Computed values

r²SCAN run on TlPb3Se4 (space group Pm-3m) finished: density = 8.17 g/cm³, energy above competing phases = 21 meV/atom, cohesive energy = 3.16 eV/atom, states at Fermi level = 0.26 per eV per atom
r²SCAN run on Mn2CrTaO6 (space group R3) finished: density = 6.72 g/cm³, energy above competing phases = 42 meV/atom, cohesive energy = 5.96 eV/atom
r²SCAN run on LiEu2Ge3 (space group C2/m) finished: density = 6.39 g/cm³, energy above competing phases = 28 meV/atom, cohesive energy = 3.61 eV/atom, states at Fermi level = 0.51 per eV per atom
r²SCAN run on Ti2VB6 (space group R-3m) finished: density = 4.73 g/cm³, energy above competing phases = 6 meV/atom, cohesive energy = 6.68 eV/atom, states at Fermi level = 0.28 per eV per atom
PBE run on Li2SrCl4 (space group Ama2) finished: density = 2.43 g/cm³, energy above competing phases = 33 meV/atom, cohesive energy = 3.63 eV/atom
r²SCAN+U run on spinel ZnFeCrO4 (space group Imma) finished: density = 5.34 g/cm³, energy above competing phases = 0 meV/atom
PBE run on TiTa2S6 (space group P-31m) finished: density = 4.94 g/cm³, energy above competing phases = 4 meV/atom, cohesive energy = 5.58 eV/atom, states at Fermi level = 0.42 per eV per atom
r²SCAN run on BaCoO2 (space group C2/c) finished: density = 5.77 g/cm³, energy above competing phases = 82 meV/atom, cohesive energy = 5.05 eV/atom